First-principles data

Crystal  Method  Remark  Binding energy of the free neutral atom to the sheet (positive if bound) [eV]
an adatom of Hf on free-standing monolayer 2H-WSe2  DFT-HSE06  the same atoms are lower as another defect; not checked against measurements  1.15